First-principles data

O vacancy in a-InGaZnO<sub>4</sub> (quench rate 270 K/ps), 168-atom model no. 5 by HSE06 (remark: a learned potential made the glass; not checked against measurements; the RPA puts such levels lower in energy; corrected for the glass's own relaxation) → +2/0 transition level depth below the conduction band edge, from the global-minimum site of each charge state 0.20 eV